{"formula": "gas-phase fragmentation of the NbO(OH)2⁻ anion to NbO(OH)⁻ and neutral OH", "xc": "ωB97M-V//ωB97X-D3(BJ)", "remark": "not checked against measurements; a ground state's spin is unsure", "dissociation energy at 0 K [eV]": 5.23}